DFT results

We ran DFT-r2SCAN on CoRh$_{2}$Ir (#139) and found that its average imaginary part of the interband relative permittivity (800–2500 nm) is 113.
We ran DFT-r2SCAN on Na$_{2}$SnGe$_{2}$O$_{6}$(OH)$_{2}$ (#2) and found that its hole effective mass at 19° from the b axis is 7.6 m_e and its effective mass of holes in a direction inclined at 21° to [1−10] is 16 m_e.
We ran r²SCAN+rVV10 on C8H15NO6 (P1) and found that its electron effective mass along [100] is 4.2 m_e.
We ran r²SCAN+rVV10 on NaCdCl3 (R-3) and found that its principal component of the electric field gradient at the chlorine site is -7.04 ×10²¹ V/m², its quadrupole asymmetry parameter for chlorine is 0.48, its magnitude of C$_{Q}$(Cl) is 13.9 MHz and its highest nuclear quadrupole resonance frequency of chlorine is 7.22 MHz.
We ran DFT-HSE06 on BaCaCrF$_{7}$ (#13) and found that its calculated bandgap energy is 5.93 eV.
When Mg$_{3}$Rh$_{2}$PdSn$_{3}$ (#189) is calculated with DFT-r2SCAN, the calculated bandgap energy is 0.00 eV.
We ran r²SCAN + SOC on CaVF$_{7}$ (#11) and found that its VB spin splitting is 0.00 meV, its k-linear spin-splitting coefficient of the valence band is 0.00 eV Å, its SOC-induced conduction-band spin splitting is 0.00 meV and its spin-splitting strength α in the conduction band is 0.00 eV Å.
We ran DFT-r2SCAN on YPt3Zn2 (P63/mmc) and found that its DOS at E$_{F}$ with SOC is 0.38 per eV per atom and its cohesion energy calculated with SO coupling is 4.61 eV per atom.
We ran DFT-r2SCAN on the 193Ir Mössbauer resonance in CaIrPtGa$_{2}$ (#129) and found that its Ir IS vs. Ir metal is -0.23 mm/s.
We ran r²SCAN+U+rVV10 on RbCuFeBr$_{5}$ (#1) and found that its mean Bader charge on rubidium atoms is 0.86 e, its mean Bader charge on copper atoms is 0.82 e, its mean Bader charge on iron atoms is 1.23 e and its mean Bader charge on bromine atoms is -0.58 e.
We ran r²SCAN shifted to the HSE06 gap on BaBe2(BO3)2 (C2/c) and found that its photon energy at which the direct absorption coefficient reaches 1 μm⁻¹ is 7.76 eV, its calculated excess of the optical onset over the energy gap is 0.32 eV, its photon energy at which the direct absorption coefficient reaches 10 μm⁻¹ is 8.48 eV, its linear absorption coefficient (direct transitions, 589 nm) is 0.00 per μm and its η$_{max}$ of an ideal 0.5 μm thick solar cell (direct transitions only) is 0.0 %.
When Pd$_{8}$Cu$_{2}$Sn (#12) is calculated with DFT-r2SCAN (remark: metallic, and in good metals electrons carry most of the heat), the bulk/shear modulus ratio is 3.50, the longitudinal speed of sound is 4.62 km s⁻¹, the transverse elastic wave velocity v$_{t}$ is 2.10 km s⁻¹, the Debye sound velocity v$_{D}$ is 2.37 km s⁻¹, the T$_{D}$ is 288 K and the lower limit of lattice thermal conductivity is 0.82 W/mK.
We ran DFT-r2SCAN on La$_{6}$InSb (#123) and found that its electron occupation of the 5d subshell per lanthanum atom is 2.3, its occupied La 5d band center relative to the Fermi level is -1.20 eV, its electron occupation of the 4f subshell per lanthanum atom is 0.1, its occupied La 4f band center relative to the Fermi level is -0.86 eV, its electron occupation of the 5s subshell per indium atom is 1.2 and its occupied In 5s band center relative to the Fermi level is -5.24 eV.
We ran DFT-r2SCAN on Ba$_{3}$CuPtO$_{6}$ (#15) and found that its magnitude of m$_{s}$(Cu) with SOC is 0.62 μB.
We ran DFT-r2SCAN on L21 Rh$_{2}$MnSn and found that its E$_{f}$ is -0.60 eV per atom.
We ran DFT-r2SCAN on TiAu$_{2}$Zn (#225) and found that its modulus of rigidity (G) is 27.9 GPa, its E is 79.0 GPa, its Poisson's ratio is 0.41, its D$_{calc}$ is 13 g/cm³, its bulk modulus is 152 GPa and its A$_{U}$ is 13.